DFT results

| crystal | symmetry | measured | functional | remark | total magnetic moment per atom [Bohr magnetons per atom] |
|---|---|---|---|---|---|
| CsBiS2 | R-3m | - | r2SCAN+rVV10 | - | 0.0 |
| HfTi$_4$B$_5$ | #87 | - | r²SCAN | - | 0.0 |
| MnHf$_7$Zr$_8$O$_{32}$ | #42 | - | r²SCAN | the magnetic order is undecided | 0.1 |
| La$_{31}$Cr | #221 | - | GGA-PBEsol | - | 0.0 |
| Ti$_2$ZnGe$_3$ | #38 | - | r²SCAN | - | 0.0 |
| SrAlSi | #187 | - | r2SCAN+rVV10 | - | 0.0 |
| SrMg$_3$O$_4$ | #221 | - | r²SCAN | - | 0.0 |
| Ga$_5$Pb | #65 | - | r²SCAN | - | 0.0 |
| MoFe$_{31}$Pd$_{32}$ | #139 | - | r²SCAN | - | 1.7 |
| ZnBe$_3$O$_4$ | #121 | - | r²SCAN | - | 0.0 |
| Zr$_2$GeAsTe$_2$ | #115 | - | GGA-PBEsol | - | 0.0 |
| NiAs-type manganese monoantimonide | - | saturation moment per atom 1.75 μB | r²SCAN | - | 1.9 |
| NaLaSe2 | R-3m | - | r2SCAN+rVV10 | - | 0.0 |
| Be2Ge2AsP3 | C2 | - | HSE | - | 0.0 |
| Ta$_3$AsTe$_3$ | #176 | - | r²SCAN | - | 0.0 |
| Ti3O4 | I4/mmm | - | GGA-PBEsol | - | 0.0 |
| Mo$_{16}$Ni$_{31}$Rh | #42 | - | r²SCAN | - | 0.0 |
| CrCoP | #62 | - | r²SCAN | - | 0.0 |
| ScSe$_3$ | #63 | - | vdW-DF-cx | - | 0.0 |
| HgGa4As4S | Cm | - | HSE06+D3 | - | 0.0 |
| BaCuTe2 | P4/nmm | - | r²SCAN | - | 0.0 |
| Ti6SnBi | Pm-3 | - | r²SCAN | - | 0.8 |
| GeV4Se8 | I-4m2 | - | r2SCANh | the magnetic order is undecided | 0.0 |
| Heusler Ru$_2$TiGa | #225 | - | r²SCAN | - | 0.0 |
| MnO6TeTl | P312 | - | r²SCAN | - | 0.3 |
| sodium aluminum double tungstate | #15 | - | r2SCAN+U | - | 0.0 |
| TaFe2B2 | I4/mmm | - | r2SCAN+rVV10 | the magnetic order is undecided | 0.0 |
| Y$_2$AgGa | #225 | - | r²SCAN | - | 0.0 |
| Hg$_7$In$_{32}$MoSe$_{24}$ | #1 | - | r2SCAN+rVV10 | - | 0.0 |
| tetragonal bismuth(III) oxybromide | - | - | r²SCAN | - | 0.0 |
| Ag$_8$Hg$_{16}$In$_7$ZrSe$_{32}$ | #1 | - | r2SCAN+rVV10 | - | 0.0 |
| zircon-type scandium(III) phosphate | #141 | - | r²SCAN | - | 0.0 |